Cd5HgTe6 (P3m1) by Stillinger-Weber (force field) -> C44 17.17 GPa
ordered HgS0.5Se0.5 (P3m1) by DFT (PBEsol) -> C44 12.29 GPa, ν (Hill average) 0.377, polycrystalline longitudinal sound velocity 3.084 km/s, vt (polycrystal) 1.369 km/s, θD from elastic constants 152.8 K